DFT results

BaAgCoF6 (Cc) by PBE+U => mean atomic volume 17.5 Å³ per atom
K2Zn6O7 (P4_2/mnm), biaxially strained by -2.4% in the (001) plane by r2SCAN => lattice parameter a 10.59 angstrom, c 3.412 angstrom, D_calc 5.060 g cm⁻³, mean nearest-neighbor separation 2.028 angstrom, minimum first-shell distance around Zn 1.865 angstrom, distance from Zn to its farthest first-shell neighbor 2.000 angstrom
AuAg2Cu2In7 (P2), under an applied pressure of 2 GPa by PET-OMAD-S (machine-learned potential) => mean atomic volume 19.5 Å³ per atom
BaAg2ZrTe4 (Cmm2), +3% uniaxial strain along [100] by PBE (remark: without LO-TO splitting) => ω_max(Γ) 227 cm-1
CdSnPSb (R3m) by PBEsol => lattice parameter a 4.375 angstrom, c 21.66 angstrom, D_calc 5.327 g cm⁻³, mean nearest-neighbor separation 2.622 angstrom, minimum first-shell distance around P 2.547 angstrom, distance from P to its farthest first-shell neighbor 2.674 angstrom
SnGeO2S2 (Cmmm), under an applied pressure of 8 GPa by PBE => mean atomic volume 14.9 Å³ per atom
AgGaSeTe (P3m1) by PBEsol => D_calc 5.798 g cm⁻³, mean nearest-neighbor separation 2.488 angstrom, lattice parameter a 4.270 angstrom, c 6.969 angstrom, average nearest-neighbor distance at the 4-coordinate Ag site 2.614 angstrom
HfTi3N4 (Cmmm), biaxially strained by +2% in the (001) plane by PET-OMAD-S (machine-learned potential) => mean atomic volume 10.1 Å³ per atom
TiSi (Cmmm) by PET-OMAD-S (machine-learned potential) (remark: without LO-TO splitting) => ω_max(Γ) 369 cm-1
AlBNP (R3m) by PBEsol => E_form -0.82 eV per atom
MgB2C2 (P-3m1) by GW (G₀W₀@PBEsol) => calculated Eg 2.75 eV
CsCl-type CoSi by r2SCAN => average DOS within approximately ±0.2 eV of the Fermi level 0.308 states/eV per atom, average Fermi velocity 4.234 10⁵ m/s, spin polarization ratio near the Fermi energy -37.81 %, maximum local spin moment 0.985 Bohr magnetons
TaAl2 (P6_222), under an applied pressure of 8 GPa by r2SCAN => average DOS within approximately ±0.2 eV of the Fermi level 0.590 states/eV per atom
AgIn (Pm), +1.6% biaxial strain in the (001) plane, other dimensions held by r2SCAN => average DOS within approximately ±0.2 eV of the Fermi level 0.299 states/eV per atom, strain-induced change in total energy 4.673 meV/atom, ⟨σ∥⟩ (tension positive) 2.114 GPa
L10 MnGa (P4/mmm) by PBE => c-axis Drude plasma frequency 6.298 eV, ⟨ρλ⟩ (orientational average) 10.18 10⁻¹⁶ Ω m², (ρλ)_ab 11.36 10⁻¹⁶ Ω m², ρ0 × λ (∥ c) 8.433 10⁻¹⁶ Ω m²
Li2LaAl (Fm-3m) by RPBE+D3 => lowest optical phonon frequency at Γ (imaginary shown as negative) 149.3 cm-1